DFT results

Within r2SCAN+rVV10, the CdZnTe2(112) [zincblende (110)]/Cu2SiS3(010) interface, coincidence cell 2 is found to have a W_sep of 0.256 J/m², a minimum atom–atom distance between film and substrate of 2.40 Å and an interfacial dipole shift of -0.350 eV.
Within r2SCAN+rVV10, the ZnSb2O6(101)/Si2N2O(110) interface is found to have a W_sep of 2.06 J/m², a minimum atom–atom distance between film and substrate of 1.65 Å and an interfacial dipole shift of -0.163 eV.